DFT results

crystal, space group, system, theory, remark, result
M-type O4TaY, -, "Ru replacing Ta, 1 in 4", r2SCAN, doubtful, maximum local spin moment 1.627 μB
ordered GaP0.25As0.5Sb0.25, "Amm2, #38", "neutral Ga monovacancy (next to 2 As and 2 Sb), 32-atom cell, from the pure elements", r2SCAN-L, doubtful: it includes the strain energy of another functional's geometry, E_f 1.8 eV
ordered Hf0.375Zr0.625N, "R-3m, #166", -, PBEsol, -, electronic density of states near the Fermi level (within about 0.4 eV) 0.302 states/eV per atom
Au5O2Rb7, "Immm, #71", "F replacing O, 1 in 4", MS-PBEl, doubtful: it includes the strain energy of another functional's geometry, substitutional energy -0.8 eV
BaPd2Sr2, "Cmc2_1, #36", -, mBEEF, -, computed electronic band gap 0.0 eV
(0 0 1)-oriented ordered Ga0.5Al0.5P surface, "P2_1/m, #11", 19.3 Å film, HSE06, -, mean NN distance 2.317 angstrom; height difference between the highest and lowest nuclei in the film 18.09 angstrom; closest atom–atom distance 2.207 angstrom
N3ScY2, "Cmc2_1, #36", -, DD-RSH-CAM, -, computed maximum bandgap in the neighbourhood of the Fermi energy 2.304 eV; computed E_gap (HOMO-LUMO) 2.304 eV
LuBiO3, Pnma, "(100) surface, 6.1 Å film", SevenNet-0+D3(BJ) (machine-learned potential), -, γ_surf 1.1 J/m2
FePtCu2, P4mm, -, PBEsol, -, formation energy 0.0 eV/atom
(11-20)-oriented Sn3SrTi surface, "P6_3/mmc, #194", 13.8 Å film, r2SCAN, -, mean NN distance 2.928 angstrom; height difference between the highest and lowest nuclei in the film 13.51 angstrom; closest atom–atom distance 2.729 angstrom
Cd4HgSeTe4, Imm2, "(100) surface, 9.1 Å film", HSE06, -, CBM depth below vacuum 3.8 eV
gupeiite (Fe3Si), -, "Be replacing Si, 1 in 8", r2SCAN+rVV10, -, electronic density of states near the Fermi level (within about 0.4 eV) 0.739 states/eV per atom; spin polarization near the Fermi level -42.68 %; maximum local spin moment 2.649 μB
KP, P212121, "Si substituting for P (6-fold site), 1 in 16", HSE06, -, computed maximum bandgap in the neighbourhood of the Fermi energy 0.898 eV; computed E_gap (HOMO-LUMO) 0.898 eV; net μ_spin per cell 1 μB; maximum local spin moment 0.207 μB
LaAu3In4, P4/mmm, "Cd substituting for Au (5-fold site), 1 in 12", PET-OMat-S (machine-learned potential), -, substitutional energy 0.8 eV
(0 0 1)-oriented BiTeU surface, "P4/nmm, #129", 8.9 Å film, HSE06, -, work function Φ 4.9 eV
In5RhSc, "P4/mmm, #123", "Y replacing Sc, 1 in 4", GAM, doubtful: it includes the strain energy of another functional's geometry, substitutional energy -0.4 eV
Bi3SbTe6, P21/m, "Sn substituting for Bi (site 2 of 3), 1 in 12", r2SCAN, -, substitutional energy 0.4 eV
Pt3Te2, "R32, #155", -, r2SCAN, -, formation energy -0.3 eV/atom
YAuSi, P63mc, "(11-20) surface, 6.4 Å film", PBEsol, doubtful, electronic density of states near the Fermi level (within about 0.2 eV) 0.569 states/eV per atom
CaZn, "P6_3/mmc, #194", "Mg replacing Ca, 6.25% Mg", r2SCAN, -, a 4.337 angstrom; unit-cell edge length c 13.74 angstrom; average nearest-neighbor distance at the 6-coordinate dopant site 2.955 angstrom; relative variation of the volume per atom -2.666 %
BaMg5Ga2, Immm, "(010) surface, 12.2 Å film", HSE06, doubtful, electronic density of states near the Fermi level (within about 0.2 eV) 0.392 states/eV per atom
Ba2Ga5InSr3, "P-6m2, #187", "neutral Ga monovacancy (3-fold site), 33-atom cell, from the pure elements", r2SCAN, -, E_f 1.4 eV
Cs2LiFeCl6, -, "(110) film, about 14 Å thick", HISS, not the ground state, net magnetic moment μ 0.5 μ_B/atom
CaMgYZn, "P4mm, #99", -, HSE06, doubtful: it includes the strain energy of another functional's geometry, formation energy -0.2 eV/atom